We ran r2SCAN on tetragonal Cu1 Ge2 Zr1 (P4/nmm, no. 129) and found that its magnetic moment is 0.00 μB/atom.

We ran r2SCAN on Mn5Si3-type Ti5Si3 and found that its magnetic moment is 0.00 μB/atom.

When tetragonal Cu1 La1 O1 Se1 (P4/nmm, no. 129) is calculated with r2SCAN, the magnetic moment is 0.00 μB/atom.

When orthorhombic Ge1 Rh1 Zr1 (Pnma, no. 62) is calculated with r2SCAN, the magnetic moment is 0.00 μB/atom.

We ran r2SCAN on Ti2C (P42/mnm) and found that its magnetic moment is 0.00 μB/atom.

When rhombohedral ordered Ga0.8Al0.2As (R3m, no. 160) is calculated with r2SCAN+rVV10, the magnetic moment is 0.00 μB/atom.

We ran r2SCAN on Sc4ZrO (C2/m) and found that its magnetic moment is 0.00 μB/atom.

We ran r2SCAN+rVV10 on tetragonal Ta2 Tc1 (I4/mmm, no. 139) and found that its magnetic moment is 0.00 μB/atom.

We ran r2SCAN on YAu2Si (Cmcm) and found that its magnetic moment is 0.00 μB/atom.

We ran r2SCAN on orthorhombic Co3 Ga4 Li1 (Pmmm, no. 47) and found that its magnetic moment is 0.00 μB/atom.

We ran r2SCAN on orthorhombic Ca1 Zn2 (Imma, no. 74) and found that its magnetic moment is 0.00 μB/atom.

We ran r2SCAN on monoclinic Ag1 Ca1 Si2 (P21/m, no. 11) and found that its magnetic moment is 0.00 μB/atom.

We ran r2SCAN on tetragonal Ir5 Rh4 (I4/mmm, no. 139) and found that its magnetic moment is 0.00 μB/atom.

We ran r2SCAN on tetragonal Na1 Pd4 Zn8 (I4/mmm, no. 139) and found that its magnetic moment is 0.00 μB/atom.

When USc5C5 (C2/m) is calculated with r2SCAN (remark: the magnetic order is undecided), the magnetic moment is 0.09 μB/atom.

When monoclinic In2 O7 Si2 (P21/c, no. 14) is calculated with r2SCAN, the magnetic moment is 0.00 μB/atom.

We ran r2SCAN on tetragonal Ge1 Zr2 (I4/mcm, no. 140) and found that its magnetic moment is 0.00 μB/atom.

We ran r2SCAN on La2Zr2O7 (Fd-3m) and found that its magnetic moment is 0.00 μB/atom.

We ran r2SCAN on Th2Tl (I4/mcm) and found that its magnetic moment is 0.00 μB/atom.

We ran r2SCAN on cubic Eu3 In1 O1 (Pm-3m, no. 221) (remark: the magnetic order is undecided) and found that its magnetic moment is 0.00 μB/atom.

When orthorhombic Mo1 Ta1 (Cmmm, no. 65) is calculated with r2SCAN, the magnetic moment is 0.00 μB/atom.

When orthorhombic Co6 Ga1 Mn5 (Cmmm, no. 65) is calculated with r2SCAN, the magnetic moment is 1.67 μB/atom.

We ran r2SCAN on tellurantimony (Sb2Te3) and found that its magnetic moment is 0.00 μB/atom.

We ran r2SCAN on tetragonal Ni4 P2 Ti1 (P42/mnm, no. 136) (remark: the magnetic order is undecided) and found that its magnetic moment is 0.10 μB/atom.

We ran r2SCAN on orthorhombic Cu1 Sc1 Sr1 Te3 (Cmcm, no. 63) and found that its magnetic moment is 0.00 μB/atom.

We ran r2SCAN on tetragonal Cd4 S1 Se1 Te2 (I-42m, no. 121) and found that its magnetic moment is 0.00 μB/atom.

When FeCoB2 (Pmc21) is calculated with r2SCAN (remark: the magnetic order is undecided), the magnetic moment is 0.00 μB/atom.

We ran r2SCAN on Pd7AuAs2 (I4/mmm) and found that its magnetic moment is 0.00 μB/atom.

We ran r2SCAN on L12 DyAl3 (remark: 4f moments left out) and found that its magnetic moment is 0.00 μB/atom.

When AlAsO4 (P3121) is calculated with r2SCAN, the magnetic moment is 0.00 μB/atom.

When RbScO2 (P63/mmc) is calculated with r2SCAN, the magnetic moment is 0.00 μB/atom.

We ran r2SCAN on orthorhombic Au1 Ge2 La2 Zn1 (Pmm2, no. 25) (remark: the magnetic order is undecided) and found that its magnetic moment is 0.05 μB/atom.